Calculated properties

| crystal | symmetry | system | theory | remark | result | observed |
|---|---|---|---|---|---|---|
| α-cristobalite O2Si | - | at 5 GPa | DFT-PBEsol | doubtful | hole mass (harmonic mean over directions) 1.855 m_e | - |
| ordered Ga0.75In0.25N | P3m1 | - | DFT-PBEsol | - | hole mass (harmonic mean over directions) 0.379 m_e | - |
| rutile TiO2 | P42/mnm | - | DFT-PBE | - | hole mass (harmonic mean over directions) 3.358 m_e | TiO2 (anatase, I41/amd): hole mass 0.8 m_e (298 K) |
| ordered AlP0.5As0.5 | P-4m2 | - | DFT-PBE | - | hole mass (harmonic mean over directions) 0.290 m_e; shear modulus (Hill average) 44.46 GPa; Young's modulus (Hill average) 111.1 GPa; elastic constant C11 141.5 GPa; elastic constant C12 27.18 GPa | - |